Computed values

Compound & System & Theory & Remark & Result \\
\hline
hydroxylated monoclinic ZrO$_2$ ($\bar{1}$11) facet with 4.5 μ-OH groups per nm² & C atom (in C7H11NZr; bonded to 3 H and N; one of 2 alike) of the adsorbed product of the step O-H* + O-Zr(C5H5)(NMe2)2* → (O)2Zr(C5H5)(NMe2)* + HNMe2 (earlier: ZrCp(NMe2)3 binds at O-H and loses NMe2 as HNMe2), coverage 0.75 per nm² & r2SCAN+rVV10 & the product may have lower forms & shortest bond length C-H 1.09 Å; longest bond length C-H 1.10 Å; bond length C-N 1.47 Å; height above the adsorbate-free surface's top heavy atom 1.7 Å \\
bare (0001)-oriented ruthenium surface & C atom (bonded to 2 H, N and C; one of 4 alike) of intact adsorbed SiH2(NEt2)2, coverage 0.63 per nm² & r2SCAN+rVV10 & at best metastable, as a reacted form is lower & shortest bond length C-H 1.09 Å; longest bond length C-H 1.14 Å; bond length C-N 1.44 Å; bond length C-C 1.52 Å; height above the adsorbate-free surface's top heavy atom 3.1 Å \\
amorphous Al$_2$O$_3$ with a surface OH density of 7.2 nm⁻² & C atom (bonded to 2 H, O and C; one of 4 alike) of intact adsorbed Si(OEt)4, coverage 0.45 per nm² & r2SCAN+rVV10 & one small patch, and a learned potential made the glass; the surface is metastable, as it has a lower form & shortest bond length C-H 1.08 Å; longest bond length C-H 1.09 Å; bond length C-O 1.48 Å; bond length C-C 1.51 Å; height above the adsorbate-free surface's top heavy atom 1.0 Å \\
clean (110)-oriented GaAs surface & C atom (bonded to 3 H and Al; C-Al 1.97 Å) of intact adsorbed AlMe2Cl, coverage 0.74 per nm² & r2SCAN+rVV10 & - & shortest bond length C-H 1.09 Å; longest bond length C-H 1.10 Å; height above the adsorbate-free surface's top heavy atom 1.8 Å \\
bare (0001)-oriented titanium surface & C atom (in C5H14NSi; bonded to 3 H and N) of reacted SiMe3(NMe2) (split into C5H14NSi (on Ti) and H (on Ti)), coverage 0.84 per nm² & r2SCAN+rVV10 & other products may be lower & shortest bond length C-H 1.09 Å; longest bond length C-H 1.10 Å; bond length C-N 1.48 Å; height above the adsorbate-free surface's top heavy atom 3.1 Å \\
amorphous Si$_3$N$_4$ bearing 4.3 NH$_2$ groups and 4.3 NH groups per square nanometer & C atom (in a molecule with no bond to the surface; bonded to 3 H and N; one of 4 alike) of intact adsorbed SiMe2(NMe2)2, coverage 0.86 per nm² & r2SCAN+rVV10 & one small patch, and a learned potential made the glass; the surface is metastable, as it has a lower form & shortest bond length C-H 1.09 Å; longest bond length C-H 1.10 Å; bond length C-N 1.46 Å; height above the adsorbate-free surface's top heavy atom 1.3 Å \\
α-cristobalite SiO$_2$(101) surface with 4.9 single silanol groups per nm² & C atom (in C6H8Ir; bonded to 2 H and 2 C; one of 2 alike) of the adsorbed product of the step O-H* + Ir(MeCp)(chd) → O-Ir(chd)* + MeCpH (chd = 1,3-cyclohexadiene), coverage 0.61 per nm² & r2SCAN+rVV10 & the product may have lower forms & shortest bond length C-H 1.09 Å; longest bond length C-H 1.10 Å; shortest bond length C-C 1.51 Å; longest bond length C-C 1.54 Å; height above the adsorbate-free surface's top heavy atom 2.0 Å \\
zinc-blende ZnS(110) at 1 ML H$_2$S (one per top Zn), a third of it split into SH and H & C atom (in C2H6Al; bonded to 3 H and Al; one of 2 alike) of the adsorbed product of the step S-H* + AlMe3 → S-AlMe2* + CH4, coverage 0.82 per nm² & r2SCAN+rVV10 & the surface is metastable, as it has a lower form; the product may have lower forms & shortest bond length C-H 1.09 Å; longest bond length C-H 1.10 Å; bond length C-Al 1.96 Å; height above the adsorbate-free surface's top heavy atom 2.5 Å \\
bare Cu2O(111) & C atom (in C11H19O2; bonded to 3 H and C; one of 6 alike) of reacted 2,2,6,6-tetramethyl-3,5-heptanedione (enol) (split into C11H19O2 (on Cu) and H (on O)), coverage 0.81 per nm² & r2SCAN+rVV10 & another termination may be more stable; the surface is metastable, as it has a lower form; includes a rearrangement of the slab; other products may be lower & shortest bond length C-H 1.09 Å; longest bond length C-H 1.10 Å; bond length C-C 1.53 Å; height above the adsorbate-free surface's top heavy atom 2.4 Å \\